## low quartz (SiO2), point defect Cr_Si, charge -2, spin 2, about C2 symmetry, nucleus: O with 1 Si at 1.56 Å and 1 Cr at 1.98 Å, 1.98 Å from the atom with the most spin, mean of 2 alike
DFT-HSE06 results
principal component of A(¹⁷O) with the smallest absolute value: 0.62 MHz
intermediate-magnitude principal value of the ¹⁷O hyperfine tensor: 2.27 MHz
¹⁷O principal hyperfine coupling constant (largest in magnitude): 4.04 MHz
core contribution to the ¹⁷O Fermi contact term: 0.96 MHz